Simulation summary

Sc₃HfSi₄O₁₃N [P2/m, No. 10] by DFT-r2SCAN → volume 11.6 Å³ per atom
Ga2Te5 [P21/c] by r2SCAN+rVV10 → bulk modulus B 24 GPa